tetragonal In2CH2 (I-4m2, #119)
functional: vdW-DF-cx
atomic volume: 18.8 Å3/atom

monoclinic Al2Ga2GeO8 (Cm, #8)
functional: DFT (PBE)
atomic volume: 10.8 Å3/atom

rhombohedral Ga2NP (R3m, #160)
functional: r2SCAN meta-GGA
average DOS within approximately ±0.2 eV of the Fermi level: 0.053 states/eV per atom

monoclinic ordered InP0.375As0.625 (Pm, #6), Pm site ordering, fraction of unlike pairs = 54%
functional: DFT-LDA
remark: doubtful: it includes the strain energy of another functional's geometry
enthalpy of formation: -0.20 eV/atom

LuNi2B2C (I4/mmm), -1% biaxial strain in the (110) plane
functional: DFT (PBE)
calculated electronic band gap: 0.00 eV
experiment: unstrained LuNi2B2C (I4/mmm): band gap = 0 eV (a metal, no gap)

orthorhombic ordered Hf0.5Zr0.5SiSe4 (Pmm2, #25), at 7.5 GPa
functional: DFT (PBEsol)
atomic volume: 20.1 Å3/atom

1T-hafnium disulphide
functional: DFT-LDA
atomic volume: 20.7 Å3/atom

orthorhombic NiPt2Ge2 (Amm2, #38)
functional: DFT (PBE)
enthalpy of formation: -0.37 eV/atom